With DFT-r2SCAN, we obtain for HfTi7Si8 in Cm a shortest distance from Si to its first shell of neighbours of 2.364 Å and a longest distance from Si to its first shell of neighbours of 2.807 Å.
With DFT (LDA), we obtain for ordered Ge<sub>0.25</sub>Si<sub>0.75</sub>O<sub>2</sub> in C2/m a shortest distance from Si to its first shell of neighbours of 1.756 Å and a longest distance from Si to its first shell of neighbours of 1.827 Å.
Calculations on Pd2Ni2GeSi3 in Pm with DFT-PBE yield a shortest distance from Si to its first shell of neighbours of 2.346 Å and a longest distance from Si to its first shell of neighbours of 2.779 Å.
With DFT-PBE, we obtain for Ti3Pd4NiSi8 in Pm a shortest distance from Si to its first shell of neighbours of 2.349 Å and a longest distance from Si to its first shell of neighbours of 3.000 Å.
With DFT-PBEsol, we obtain for NiCoPt<sub>6</sub>Si<sub>8</sub> in Cm a shortest distance from Si to its first shell of neighbours of 2.300 Å and a longest distance from Si to its first shell of neighbours of 2.919 Å.
With DFT-PBEsol, we obtain for NiPdTi<sub>2</sub>Si<sub>4</sub> in Pm a shortest distance from Si to its first shell of neighbours of 2.271 Å and a longest distance from Si to its first shell of neighbours of 3.039 Å.
With DFT-PBEsol, we obtain for Pt4GeSi in C2/m a shortest distance from Si to its first shell of neighbours of 2.443 Å and a longest distance from Si to its first shell of neighbours of 2.504 Å.
Calculations on In<sub>2</sub>GeSiO<sub>7</sub> in Cm with DFT-PBEsol yield a shortest distance from Si to its first shell of neighbours of 1.611 Å and a longest distance from Si to its first shell of neighbours of 1.655 Å.
With DFT-r2SCAN, we obtain for jadeite (NaAlSi2O6) in C2/c a shortest distance from Si to its first shell of neighbours of 1.596 Å and a longest distance from Si to its first shell of neighbours of 1.641 Å.
With DFT-PBEsol, we obtain for Ni<sub>2</sub>Co<sub>2</sub>GeSi<sub>3</sub> in Pm a shortest distance from Si to its first shell of neighbours of 2.239 Å and a longest distance from Si to its first shell of neighbours of 2.669 Å.
Calculations on ordered W<sub>0.5</sub>Mo<sub>0.5</sub>Si<sub>2</sub> in P2 with DFT-PBEsol yield a shortest distance from Si to its first shell of neighbours of 2.546 Å and a longest distance from Si to its first shell of neighbours of 2.683 Å.
With DFT-r2SCAN, we obtain for WNbSi<sub>4</sub> in C2/m a shortest distance from Si to its first shell of neighbours of 2.628 Å and a longest distance from Si to its first shell of neighbours of 2.696 Å.